Simulation summary

Formula & System & Theory & Remark & ⁶⁷Zn quadrupolar coupling constant C$_{Q}$ [MHz] & Spin-up minus spin-down electron count in the atom's Voronoi cell [electrons] \\
\hline
zincite (ZnO) & oxygen-site nitrogen, charge +1, spin 1, about C1 symmetry, nucleus: Zn with 3 O at 1.92 Å and 1 N at 2.19 Å, 2.19 Å from the atom with the most spin, mean of 2 alike & DD-PBE0 on HSE06 geometries & this charge is never the stable one & 47.1 & 0.052 \\